MACE-MPA-0+D3(BJ) (machine-learned potential) predicts that LaBiO₄ (C2/c) has an E_f of -2.2 eV atom⁻¹. r²SCAN+D3(BJ)-ATM predicts that Li₂YScSe₄ (P2/m) has an E_f of -1.9 eV atom⁻¹. PET-OMat-S (machine-learned potential) gives Ga₂CrN₃ (C2/m) an E_f of -0.1 eV atom⁻¹. DFT (r2SCAN) gives KSc₂NbO₆ (C2/m) an E_f of -3.2 eV atom⁻¹. DFT-PBEsol predicts that Ta₂CB (P-3m1) has an E_f of -0.2 eV atom⁻¹. hybrid DFT (HSE06) predicts that Sc4Zn3CdSn4 (Imm2) has an E_f of -0.4 eV atom⁻¹. r²SCAN+D3(BJ) gives GdHBr2 (P63/mmc) an E_f of -1.9 eV atom⁻¹. DFT (r2SCAN) gives Sc₄AsP₂Te (Cmmm) an E_f of -1.6 eV atom⁻¹. PET-OMAD-S (machine-learned potential) gives Mg₄AsSe₂Cl (I4/mmm) an E_f of -1.1 eV atom⁻¹. SCAN predicts that Nb4Ru (R-3m) (remark: doubtful: it includes the strain energy of another functional's geometry) has an E_f of -0.2 eV atom⁻¹. N12 gives ordered Ga₀.₇₅Al₀.₂₅P₀.₇₅Sb₀.₂₅ (R3m) (remark: doubtful: it includes the strain energy of another functional's geometry) an E_f of -0.3 eV atom⁻¹. PET-MAD-S 1.6 (machine-learned potential) predicts that KAgCaSeS (P-1) has an E_f of -1.3 eV atom⁻¹. DFT (r2SCAN) predicts that Hf3Rh6ZnGa2 (Immm) has an E_f of -0.9 eV atom⁻¹. DFT-PBEsol gives Sc₂BiSbO₈ (Cmmm) an E_f of -2.2 eV atom⁻¹. DFT-PBEsol predicts that double perovskite LiLa₂NbO₆ has an E_f of -3.1 eV atom⁻¹. WC gives CuAu2Zn (I-4m2) (remark: doubtful: it includes the strain energy of another functional's geometry) an E_f of -0.1 eV atom⁻¹. DFT (LDA) predicts that YHfIn₂ (P4/mmm) has an E_f of -0.3 eV atom⁻¹. PET-OMAD-S (machine-learned potential) predicts that Cu₃Al (P6₃/mmc) has an E_f of -0.2 eV atom⁻¹. Measurements on Cu3Al (phase not stated) find a formation enthalpy of -16.8 kcal/mol, or -0.182 eV/atom (298 K). OFR2 predicts that Hf₃Bi₂ (R-3m) has an E_f of -0.1 eV atom⁻¹. DFT (r2SCAN) gives Cd2Mg3S3Se2 (Imm2) an E_f of -1.3 eV atom⁻¹. DFT (r2SCAN) gives Rb₂Cu₂OSe (Amm2) an E_f of -0.9 eV atom⁻¹. mBEEF predicts that IrCoSi₂ (Pmn2₁) (remark: doubtful: it includes the strain energy of another functional's geometry) has an E_f of -0.5 eV atom⁻¹. DFT (r2SCAN) predicts that BaAg2SiTeS2Se (Cm) has an E_f of -0.9 eV atom⁻¹. DFT (r2SCAN) gives Ba₂SrSc₄O₉ (R-3m) an E_f of -3.5 eV atom⁻¹. rev-vdW-DF2 predicts that VMo3N4 (P-6m2) has an E_f of -0.8 eV atom⁻¹. r²SCAN+D3(BJ)-ATM predicts that Al3GaS6 (P1) (remark: doubtful: it includes the strain energy of another functional's geometry) has an E_f of -1.2 eV atom⁻¹. PET-OMat-S (machine-learned potential) predicts that InPbSb2 (R-3m) has an E_f of 0.0 eV atom⁻¹. DFT-PBEsol predicts that Al₂B (P-3m1) has an E_f of 0.0 eV atom⁻¹. PET-OMAD-S (machine-learned potential) predicts that Zn₃AsBrCl₂ (Pm) has an E_f of -0.7 eV atom⁻¹. PET-OMat-S (machine-learned potential) gives V8Au (I4/mmm) an E_f of 0.0 eV atom⁻¹. DFT (r2SCAN) predicts that Al4InNAs4 (Imm2) has an E_f of -0.6 eV atom⁻¹. DFT-PBEsol gives NaNbO₃ (P4mm) an E_f of -2.6 eV atom⁻¹. Experiment gives NaNbO3 (Pbcm) a formation enthalpy of -1315.9 kJ/mol, or -2.7277 eV/atom (298 K).